Computed values

Formula & Case & Method & Remark & Result \\
\hline
a Si vacancy near the interface of SiO2 on 4H-SiC(11-20) & 0.7 Å into the 4H-SiC from interface 2, at a site bonded to 3 C + 1 O & HSE06 & one site in one model; the defect moves or rebonds away from this site & net spin moment (charge state +1) 1 μB; shortest distance across the vacancy, O-C (charge state +1) 1.42 Å; largest Hirshfeld spin of one atom, on C (charge state +1) 0.56 μB \\
Ag_Sn in free-standing monolayer SnO & - & HSE06 & such sites, shapes and spins missed their lab check & net spin moment (charge -2) 1 μB; distance from the Ag atom to its nearest neighbour, Sn (charge -2) 2.96 Å; Bader charge of the Ag atom (charge -2) 0.20 e \\
free-standing 2H-WSe$_{2}$ monolayer containing N_Se next to V_Se in the opposite Se sublayer & - & HSE06 & such sites, shapes and spins missed their lab check & net spin moment (charge +1) 0.0 μB; distance from the N atom to its nearest neighbour, W (charge +1) 1.94 Å; Bader charge of the N atom (charge +1) -1.48 e; net spin moment (charge 0) 1 μB; distance from the N atom to its nearest neighbour, W (charge 0) 1.94 Å; Bader charge of the N atom (charge 0) -1.46 e \\
Ti_Hf point defect in suspended monolayer 1T-HfS$_{2}$ & - & HSE06 & such sites, shapes and spins missed their lab check & net spin moment (charge -1) 1 μB; distance from the Ti atom to its nearest neighbour, S (charge -1) 2.49 Å; Bader charge of the Ti atom (charge -1) 1.77 e; net spin moment (charge -2) 2 μB; distance from the Ti atom to its nearest neighbour, S (charge -2) 2.58 Å; Bader charge of the Ti atom (charge -2) 1.59 e \\
O vacancy with added Cl near the amorphous Al$_{2}$O$_{3}$/amorphous InGaZnO$_{4}$ interface & 0.6 Å into the amorphous Al2O3 from interface 1 & HSE06 & one site in one model & net spin moment (charge state +1) 0.00 μB; length of the Cl atom's shortest bond, to Al (charge state +1) 2.391 Å; intrinsic atomic orbital (IAO) charge of the Cl atom (charge state +1) -0.13 e \\
Ag_In in free-standing monolayer InSe & - & HSE06 & such sites, shapes and spins missed their lab check & net spin moment (charge +2) 0.0 μB; distance from the Ag atom to its nearest neighbour, Se (charge +2) 2.53 Å; Bader charge of the Ag atom (charge +2) 0.27 e; net spin moment (charge +1) 1 μB; distance from the Ag atom to its nearest neighbour, Se (charge +1) 2.50 Å; Bader charge of the Ag atom (charge +1) 0.29 e \\
vacant O site near the boundary between non-crystalline HfO$_{2}$ and non-crystalline InGa$_{3}$Zn$_{2}$O$_{8}$ & 4.4 Å into the amorphous HfO2 from interface 1, at a site bonded to 3 Hf & HSE06 & one site in one model; the defect moves or rebonds away from this site & net spin moment (charge state +2) 0.00 μB; shortest distance across the vacancy, Hf-Hf (charge state +2) 3.12 Å \\
one Zn atom incorporated in the a-SiC:H network with 42% H & charge 0, mean over cells' lowest sites & r2SCAN & the glass is a bond-switching model & net spin moment 0 μB \\